Computed values

| compound | space group | system | theory | electron affinity [eV] |
|---|---|---|---|---|
| MgHgTe2 | I-42d, tetragonal | (110) slab, 11.4 Å film | r2SCAN+D3(BJ) | 3.81 |